When a Si dangling bond with two Ge back bonds and one Si back bond near the interface between a HfO2/SiO2 stack and Si0.75Ge0.25(001) strained to the Si lattice constant (Si0.75Ge0.25 side of interface 4, the lower (001) face of Si0.75Ge0.25 against SiO2, 0.6 Å in) is calculated with HSE06 (remark: one site in one model; shallow levels aren't counted), the stable charge with the Fermi level at the VBM of Si0.75Ge0.25 is 0.00 e and the stable charge with the Fermi level at the CBM of Si0.75Ge0.25 is -1 e.

We ran HISS on interstitial H near the SiO2/Si0.75Ge0.25(110) interface, with Si0.75Ge0.25 strained to match Si (0.1 Å into the Si0.75Ge0.25 from interface 2, 2 Si neighbours at charge +1, 1 Si at charge -1) (remark: one site in one model; shallow levels aren't counted; its depth differs with its charge) and found that its stable charge with the Fermi level at the VBM of Si0.75Ge0.25 is 1 e and its stable charge with the Fermi level at the CBM of Si0.75Ge0.25 is -1 e.

We ran HISS on N on Si's site near the interface of pseudomorphic Si0.75Ge0.25 on Si(001) (3.7 Å into the Si from interface 1) (remark: one site in one model; shallow levels aren't counted) and found that its stable charge with the Fermi level at the VBM of Si0.75Ge0.25 is 1 e and its stable charge with the Fermi level at the CBM of Si0.75Ge0.25 is -1 e.